Calculated properties

Formula, Case, Theory, Remark, Log10 of the rate constant of crossing the barrier in s⁻¹ (100 °C), Log10 of the rate constant of crossing the barrier in s⁻¹ (200 °C), Log10 of the rate constant of crossing the barrier in s⁻¹ (300 °C), Log10 of the rate constant of crossing the barrier in s⁻¹ (400 °C)
α-cristobalite SiO2(101) with 4.9 single silanols per nm², "reaction O-Hf(OiPr)3* → O-HfH(OiPr)2* + Me2C=O (β-hydride elimination; following O-H* + Hf(OiPr)4 → O-Hf(OiPr)3* + iPrOH; the grafted Hf is bonded to one O and one OH of the surface), 1.63 nm² cell", transition-state theory on rev-vdW-DF2//r2SCAN+rVV10, not checked against measurements; the products lie above the transition state, -7.1, -2.8, 0.0, 2.0